Q: What does r2SCAN give for a sheet of VCl3?
A: The electron affinity is 6.09 eV.

Q: What does N12-SX give for a free-standing 2D crystal of In₂Si₂P₃Br₃ (remark: doubtful)?
A: The electron affinity is 3.62 eV.

Task: estimate the revTPSS result for a free-standing 2D crystal of Sb₄SSeTe₄ (uniaxial strain of -1% parallel to the shortest primitive vector) (remark: doubtful).
Answer: electron affinity 4.11 eV

Task: estimate the TM result for a sheet of Hf3TiS8.
Answer: electron affinity 5.49 eV

Q: What does HSE06@PBE give for a free-standing 2D crystal of ordered ZrS₀.₅Se₁.₅?
A: The electron affinity is 4.71 eV.

Task: estimate the LDA result for a free-standing 2D crystal of ordered W₀.₅Mo₀.₅O₃ (remark: doubtful).
Answer: electron affinity 7.79 eV

Task: estimate the HSE06 result for a free-standing 2D crystal of zirconium(IV) oxide (ZrO₂).
Answer: electron affinity 2.76 eV

Task: estimate the PBEsol result for a free-standing 2D crystal of Sn₃S₄Se₂ (in-plane ε_xx = ε_yy = +0.75%).
Answer: electron affinity 5.26 eV

Task: estimate the HSE06 result for a free-standing 2D crystal of americium(III) oxybromide (AmOBr) (remark: doubtful).
Answer: electron affinity 4.55 eV

Task: estimate the r2SCAN+D3(BJ) result for a sheet of SnInBiTe4 (+3% uniaxial strain along a shortest lattice vector) (remark: doubtful).
Answer: electron affinity 4.39 eV

Task: estimate the r2SCAN result for a free-standing 2D crystal of CrAsS₄ (cell parameters taken from CrPS₄).
Answer: electron affinity 5.44 eV

Q: What does r2SCAN give for a free-standing 2D crystal of Pt₃S₂Te₂Se₂?
A: The electron affinity is 4.42 eV.

Q: What does PBEsol give for a free-standing 2D crystal of Sn₂PtS₆?
A: The electron affinity is 4.84 eV.

Q: What does r2SCAN give for a free-standing 2D crystal of argentous fluoride (AgF)?
A: The electron affinity is 5.36 eV.

Task: estimate the HSE06@PBE result for a free-standing 2D crystal of diantimony trisulfide (Sb₂S₃) (uniaxial strain of +0.8% parallel to the shortest primitive vector).
Answer: electron affinity 3.94 eV

Q: What does HSE06 give for a free-standing 2D crystal of SnSeTe (in-plane ε_xx = ε_yy = +2%)?
A: The electron affinity is 5.56 eV.